Simulation summary

Within r2SCAN, In1 Sn1 in P4/mmm is found to have a mean net atomic charge of In from Bader analysis of 0.08 e and a mean net atomic charge of Sn from Bader analysis of -0.08 e. Ni7(PO4)6 in P-1 was studied in r2SCAN+U, where its mean net atomic charge of Ni from Bader analysis equals 1.50 e, its mean net atomic charge of P from Bader analysis equals 3.88 e and its mean net atomic charge of O from Bader analysis equals -1.41 e.